Compound, System, Theory, Remark, E(+3/+2) − EV in terms of the 4H-SiC valence band edge [eV], E(+3/+1) − EV in terms of the 4H-SiC valence band edge [eV], E(+2/+1) − EV in terms of the 4H-SiC valence band edge [eV]
C on Si's site with added H near the interface of nitrided SiO2 on the polar faces of 4H-SiC, "0.7 Å into the 4H-SiC from interface 1, the Si face, (0001), of 4H-SiC against nitrided SiO2", HSE06, one site in one model; one charge is only metastable; the passivant doesn't stay bonded at the defect; its depth differs with its charge; this method missed its lab check, -0.68, -0.83, -0.98